First-principles data

| Crystal | Space group | Case | Method | Remark | Result |
|---|---|---|---|---|---|
| diamond cubic silicon | Fd3̄m, cubic | scandium interstitial defect (Scᵢ), charge +2, spin 1/2, about C3v symmetry, nucleus: Si with 4 Si at 2.35 to 2.36 Å, 4.55 Å from the atom with the most spin, mean of 3 alike | HSE06 | - | local spin population from Voronoi analysis 0.005 electrons; l = 0 projected spin population in the atom's PAW sphere 0.001 electrons; site-projected net spin of p character (PAW sphere) 0.001 electrons |
| the reaction Al(Me-amd)(CH3)* → Al(Me-amd)* + CH3* on Ni(111) | - | Me-amd: N,N'-dimethylacetamidinate | optB88-vdW//rev-vdW-DF2 | this method puts whole depositions too far uphill | reaction energy E_rxn, non-interacting separate adsorbates 0.07 eV |
| hydroxylated anatase TiO₂(001) at a terminal OH coverage of 4.7 nm⁻² | - | O atom (in C6H15O3Ti; bonded to H and Ti; accepting an H bond from O, donating an H bond to O) of the adsorbed product of the step O-Ti(OiPr)3* + H2O → O-Ti(OH)(OiPr)2* + iPrOH (earlier: Ti(OiPr)4 binds at O-H and loses OiPr as iPrOH), adsorbed at a surface density of 0.78 × 10¹⁴ per cm² | r²SCAN ΔSCF on r²SCAN+rVV10 geometries | its lab check passed, but had no case like this; the real surface's full reconstruction is left out; the product may have lower forms | O 1s core-level binding energy (CLBE, from the surface's pre-adsorption vacuum level, aligned to one measured peak) 536.79 eV; ΔBE(O 1s) vs. the substrate peak 1.14 eV; O 1s XPS shift due to initial-state effects, measured from the substrate's own peak -0.23 eV; relaxation contribution to the O 1s chemical shift with respect to the substrate peak 1.37 eV |
| intermediate in the aqueous cleavage of the B-O bond of [B(OH)3-OSiH3]⁻ (a cluster model of borosilicate glass) by H3PO4 | - | 3 further explicit waters, etchant at 1 mol/L, dissociative path; at this point: with the bond broken and nothing in its place | ωB97M-V/SMD//B3LYP-D4 | - | IAO atomic charge at the B centre 0.95 e; IAO partial charge of the leaving oxygen atom -0.90 e |
| aqueous-phase conversion of H₃PO₄ and Zr(OH)₃(NHZr(OH)₃) to Zr(OH)₃(OP(O)(OH)₂) and Zr(OH)₃(NH₂) | - | purely implicit solvation in pure water, undissociated molecules at 1 M | PBE0-D3(BJ)/SMD//B3LYP-D4 | checked against only a few measurements | ΔG at 25 °C -95.8 kJ/mol |
| bare Ru(0001) surface | - | band of the Ru-S stretch of S bonded to C and three Ru (the lower in wavenumber of 2 such; one mode per cell) at the reacting site after the step EtSH → SEt* + H* (EtSH dissociates at a bond to H), cell covering 1.0 square nanometres | rev-vdW-DF2 | such values missed their lab check in r2SCAN+rVV10; the product may have lower forms | vibrational frequency in the harmonic approximation 306 cm^-1 |
| TiN(111), with a full layer of O in the places of the next N, and H on one O in three, carrying the product of O-H* + MoCl5 → O-MoCl4* + HCl | - | reaction MoCl4* + H2 → MoHCl3* + HCl, cell footprint 0.93 nm² | rev-vdW-DF2//r²SCAN+rVV10 | not checked against measurements; the precursor's own reaction is doubtful | reaction energy including product desorption, relative to the separated reactants 1.09 eV |
| baddeleyite-type hafnium oxide | - | vacant oxygen site neighboring a vacant oxygen site (Va_O–Va_O), most favourable atomic arrangement for each defect charge | HSE06 | not checked against measurements | relaxation volume for q = -1, EF at the VBM -2.2 Å^3; defect relaxation volume in charge state -1 at EF = E_CBM -2.2 Å^3 |